DFT results

1. BaSr2Zr2SnO9 (Cmmm, #65): DFT (PBE) V/N 14.5 Å3/atom